First-principles data

DFT (r2SCAN) gives the 197Au Mössbauer resonance in Au1 Nb5 Rh4 (P4/mmm, #123) a quadrupole splitting (Au) of -2.13 mm/s, a field gradient Vzz (Au) of -20.1 ×10²¹ V/m² and a field gradient's asymmetry (Au) of 0.00.
DFT (r2SCAN) gives the 197Au Mössbauer resonance in Ag1 Au2 Sc1 (Pmmn, #59) a quadrupole splitting (Au) of 0.39 mm/s, a field gradient Vzz (Au) of 3.65 ×10²¹ V/m² and a field gradient's asymmetry (Au) of 0.17.
DFT (r2SCAN) predicts that the 193Ir Mössbauer resonance in Ir1 Ni1 Rh1 (Imm2, #44) has a quadrupole splitting (Ir) of -1.05 mm/s, a field gradient Vzz (Ir) of -6.78 ×10²¹ V/m² and a field gradient's asymmetry (Ir) of 0.16.
DFT (r2SCAN) gives the 193Ir Mössbauer resonance in CmIrO4 (P21/c, #14) a quadrupole splitting (Ir) of 1.31 mm/s, a field gradient Vzz (Ir) of 7.39 ×10²¹ V/m² and a field gradient's asymmetry (Ir) of 0.99.